Computed values

We ran PBEsol on ordered CdSi0.5Ge0.5PBi [C2] and found that its atomic volume is 27 Å³/atom.
We ran LAK on Sn3OsFe2Nb3Li3 [Imm2] and found that its atomic volume is 15 Å³/atom.